First-principles data

| Compound | System | Method | Remark | Disproportionation energy U_eff for 2 D^q → D^(q+1) + D^(q−1), q = -1 [eV] |
|---|---|---|---|---|
| substitutional Sn at the Si site near the interface between SiO2 and the polar faces of 4H-SiC | 1.2 Å into the amorphous SiO2 from interface 2, the C face, (000-1), of 4H-SiC against SiO2, at a site bonded to 1 C + 3 O | HISS | one site in one model; includes a wider rearrangement of the stack; its depth differs with its charge; the same calculation in HSE06 missed its lab check | 0.48 |